DFT results

| compound | symmetry | case | theory | result |
|---|---|---|---|---|
| orthorhombic ThY₂Ge₂Te | Pmmn | - | r2SCAN meta-GGA | density 7.28 g/cm³; cohesive energy 5.06 eV/atom; states at Fermi level 0.559 per eV per atom |
| orthorhombic osmium gallium silicide Os₂Ga₅Si | Cmm2 | (110) surface | r2SCAN meta-GGA | surface energy 1.27 J/m² |
| trigonal MgCaAsI | P-3m1 | Li_Mg center | the study of a defect (r2SCAN+rVV10, along one configuration coordinate) | room-temperature width of the acceptor's emission band 0.35 eV; defect's Huang-Rhys factor 12.7 |
| Cs2Rb2BaSrTh2O8 | P2 | - | r2SCAN meta-GGA | volume 20.9 Å³ per atom |
| trigonal Ir-Be compound Ir₂Be | P-3m1 | - | r2SCAN+rVV10 | volume 12.4 Å³ per atom |
| monoclinic Co-Bi compound CoBi₃ | P2₁/c | - | r2SCAN+rVV10 | net magnetic moment 0.00 μB per atom |
| rhombohedral Co₂Si₃Te₃ | R-3 | - | r2SCAN+rVV10 | density 6.29 g/cm³; energy above competing phases 139 meV/atom; cohesive energy 4.14 eV/atom |
| cubic thallium manganese oxide TlMn₇O₁₂ | Im-3 | - | r2SCAN meta-GGA | largest atomic moment 3.32 μB; magnetisation 1.50 T; size of the spin polarisation at Fermi level 100 %; lead of parallel spins over the best other order 23 meV per magnetic atom |
| monoclinic magnesium beryllium nitride Mg₇Be₁₆N₁₅ | C2/m | - | r2SCAN meta-GGA | bulk modulus 191 GPa |
| orthorhombic indium tungsten oxide In₂WO₆ | P2₁2₁2₁ | Hᵢ center | the study of a defect (r2SCAN, against HSE06's band edges, with one trapped carrier's self-interaction removed) | defect's formation energy in mid-gap, under the growth that favours it -0.73 eV |
| orthorhombic Ho-Pd-Ga compound HoPdGa₂ | Cmcm | (021) surface | r2SCAN meta-GGA | work function 3.61 eV |
| orthorhombic Mg-Ni-Pt compound Mg₂Ni₃Pt | Cmcm | (112) surface | r2SCAN meta-GGA | surface energy 1.64 J/m² |
| triclinic Ba₈Ta₁₆PoO₈₇P₁₆ | P1 | - | r2SCAN meta-GGA | formation energy -2.91 eV per atom |
| triclinic AlZnCd₂MgLiS₆ | P1 | P_S center | the study of a defect (r2SCAN+rVV10, against HSE06's band edges, with one trapped carrier's self-interaction removed) | defect's formation energy in mid-gap, under the growth that favours it 0.88 eV |
| C15 Laves phase Pd₂Ba | - | (311) surface | r2SCAN meta-GGA | work function 2.79 eV |
| tetragonal SnAlGaCdAs₄ | I-4 | - | the study of doping limits (r2SCAN, against HSE06's band edges) | p-type doping limit above the valence-band top 0.31 eV; n-type doping limit below the conduction-band bottom -0.32 eV |